Task: estimate the DFT-PBEsol result for the band of the bend of OH bonded to two Zn (the lower in wavenumber of 2 such; one mode per cell) at the reacting site before the step O-H* + O-ZnEt* → (O)2Zn* + C2H6 (earlier: ZnEt2 binds at O-H and loses Et as C2H6) on a-InGaZnO$_4$ with 6.9 surface OH sites per nm² (computational cell 1.2 nm² in area) (remark: not checked against measurements; one small patch, and a learned potential made the glass; less sure, as it couples to atoms that were held).
Answer: IR intensity per cell with the field normal to the surface 0.4 km/mol

Q: What does DFT-PBEsol give for the band of the Ru-O stretch of O bonded to three Ru and Ti (the lower in wavenumber of 2 such; 2 modes per cell) at the reacting site after the step Ti(NMe2)4 → Ti(NMe2)3* + NMe2* on Ru(0001) covered by a quarter monolayer of hcp-hollow O in a (2×2) structure (computational cell 1.0 nm² in area) (remark: not checked against measurements; the product may have lower forms)?
A: The IR intensity per cell with the field normal to the surface is 0.2 km/mol.

Q: What does DFT-PBEsol give for the band of the O-H stretch of weakly hydrogen-bonded OH bonded to Hf and Si (one mode per cell) at the reacting site after the step O-H* + O-Hf(OH)3* → (O)2Hf(OH)2* + H2O (earlier: HfCl4 binds at O-H and loses Cl as HCl, then H2O replaces the grafted group's Cl with OH, releasing HCl (three times)) on a-SiO$_2$ with 4.1 surface OH sites per nm² (computational cell 1.5 nm² in area) (remark: not checked against measurements; one small patch, and a learned potential made the glass; the product may have lower forms)?
A: The IR intensity per cell with the field normal to the surface is 8.3 km/mol.

Task: estimate the r2SCAN+rVV10 result for the band of the Ge-H stretch of GeH bonded to three Ge (5 modes per cell) at the reacting site before the step Ge-H* + Hf(NMe2)4 → Ge-Hf(NMe2)3* + HNMe2 on Ge(111) with a full monolayer of H in on-top sites (computational cell 1.2 nm² in area) (remark: not checked against measurements).
Answer: IR intensity per cell with the field normal to the surface 130 km/mol

Q: What does r2SCAN+rVV10 give for the band of the O-C stretch of CH3 bonded to O (one mode per cell) at the reacting site before the step OMe* → H2C=O* + H* (earlier: OMe is adsorbed alone) on bare molybdenum (110) substrate (computational cell 1.1 nm² in area) (remark: not checked against measurements)?
A: The IR intensity per cell with the field normal to the surface is 48 km/mol.

Task: estimate the DFT-PBEsol result for the band of the Si-H stretch of SiH bonded to three Si (2 modes per cell) at the reacting site after the step O-H* + O-MoO2Cl* → (O)2MoO2* + HCl (earlier: MoO2Cl2 binds at O-H and loses Cl as HCl) on 2×1-reconstructed (100) face of silicon with each row consisting of identically oriented OH–Si–Si–H dimers (computational cell 1.2 nm² in area) (remark: not checked against measurements; the product may have lower forms).
Answer: IR intensity per cell with the field normal to the surface 16 km/mol

Task: estimate the rev-vdW-DF2 result for the band of the bend of IrH bonded to 9 Ir (the lower in wavenumber of 2 such; 3 modes per cell) at the reacting site after the step H2 → H* + H* (H2 dissociates at a bond to H) on bare iridium (111) substrate (computational cell 1.0 nm² in area) (remark: not checked against measurements; the product may have lower forms).
Answer: IR intensity per cell with the field normal to the surface 0.0 km/mol

Task: estimate the rev-vdW-DF2 result for the band of the C-H stretch of CH3 bonded to N (the lower in wavenumber of 2 such; 4 modes per cell) at the reacting site after the step SiMe2(NMe2)2 → SiMe2(NMe2)* + NMe2* on pristine (0001) facet of alpha-Al$_2$O$_3$ (computational cell 1.4 nm² in area) (remark: not checked against measurements; other bonds also changed, which the equation doesn't show; the product may have lower forms).
Answer: IR intensity per cell with the field normal to the surface 120 km/mol